crystal	symmetry	method	elastic constant C44 [GPa]	Poisson's ratio (Hill average)	longitudinal speed of sound in a polycrystal [km/s]	transverse speed of sound in a polycrystal [km/s]	elastic Debye temperature [K]
FePdAl$_{2}$	P4/mmm, #123	SevenNet-0 (machine-learned potential)	79.57	0.333	5.828	2.918	414.8